{"formula": "hydroxylated m-ZrO2(-111) surface (4.5 bridging OH/nm²)", "case": "reaction O-H* + HfCl4 → O-HfCl3* + HCl at a full inhibitor layer of butanethiol (bound by BuSH + OH* → C4H9S* + H2O; 3.0 per nm²), simulation cell cross-section 1.33 nm²", "xc": "r2SCAN+rVV10", "remark": "not checked against measurements", "net reaction energy with reactants and products at infinite separation [eV]": -1.02}
{"formula": "magnesium-substituted bulk Al0.67Sc0.33N in the graphite-like hexagonal phase (sheets held planar, 18.8% of cations substituted, compensated by removing 6.25% of the nitrogen)", "case": "stress-free, Al23Sc16Mg9N45 SQS supercell, one configuration", "xc": "HSE06 on r2SCAN+rVV10 geometries", "remark": "not checked against measurements", "valence-band maximum relative to that of the wurtzite phase, aligned at the anions [eV]": 0.56, "conduction band edge position relative to the wurtzite conduction band edge, aligned at the anions [eV]": 0.03}
{"formula": "adlayer of Me-amd on Si-terminated NiSi2(111)", "case": "1.54 nm² cell, Me-amd: N,N'-dimethylacetamidinate", "xc": "rev-vdW-DF2", "remark": "not checked against measurements", "average formation energy per adsorbate at a coverage of 0.7 nm⁻², relative to gas-phase CH4, NH3 and H2 [eV]": 3.03, "average formation energy per adsorbate at a coverage of 1.3 nm⁻², relative to gas-phase CH4, NH3 and H2 [eV]": 3.09, "average formation energy per adsorbate at a coverage of 2.0 nm⁻², relative to gas-phase CH4, NH3 and H2 [eV]": 3.18, "average formation energy per adsorbate at a coverage of 2.6 nm⁻², relative to gas-phase CH4, NH3 and H2 [eV]": 3.30, "average formation energy per adsorbate at a coverage of 3.3 nm⁻², relative to gas-phase CH4, NH3 and H2 [eV]": 3.49, "average formation energy per adsorbate at a coverage of 3.9 nm⁻², relative to gas-phase CH4, NH3 and H2 [eV]": 3.71}
{"formula": "gas-phase reaction CoCp(CO)(SMe2) → CoCp(SMe2) + CO", "xc": "a collision-limit estimate on CCSD(T)//PBE0-D3(BJ)", "remark": "not checked against measurements; a ground state's spin is unsure; a large T1 diagnostic", "upper limit of log10 k∞ (k∞ in s⁻¹) at 200 °C": 0.2, "upper limit of log10 k∞ (k∞ in s⁻¹) at 300 °C": 3.6, "upper limit of log10 k∞ (k∞ in s⁻¹) at 400 °C": 5.9}
{"formula": "gaseous BH(NH3)⁺", "case": "doublet, cation of: amminehydridoboron", "xc": "ωB97X-D3(BJ)", "distance from central B to ligand H [Å]": 1.186, "B–N distance [Å]": 1.542, "H–B–N angle [deg]": 120}
{"formula": "free pair of neutral phosphorus and nickel atoms", "case": "lowest-energy spin-unrestricted solution found", "xc": "scalar-relativistic PBE0", "remark": "unlike r2SCAN's", "number of unpaired electrons (nα − nβ) at r = 0.35 Å": 3, "number of unpaired electrons (nα − nβ) at r = 0.8 Å": 1, "number of unpaired electrons (nα − nβ) at r = 1.4 Å": 3, "number of unpaired electrons (nα − nβ) at r = 1.8 Å": 3}
{"formula": "twin boundary on (32-54) in WC-type MoP", "xc": "RPBE", "remark": "not checked against measurements", "work of separation, W_sep [J/m²]": 2.17}
{"formula": "polar Pca2₁ phase of Hf0.5Zr0.5O2 with 6.25 cat.% Ca and compensating vacancies on 3.12% of O sites", "case": "(111) layer strained biaxially by 0%, random alloy modelled by a single Hf15Zr15Ca2O62 SQS, no domain walls, long axis as 1 and polarization direction as 3, fluorite taken as the nonpolar reference", "xc": "r2SCAN", "remark": "not checked against measurements", "second-order elastic constant C11 [GPa]": 342, "second-order elastic constant C22 [GPa]": 371, "second-order elastic constant C33 [GPa]": 378, "second-order elastic constant C23 [GPa]": 126, "second-order elastic constant C13 [GPa]": 110, "second-order elastic constant C12 [GPa]": 137}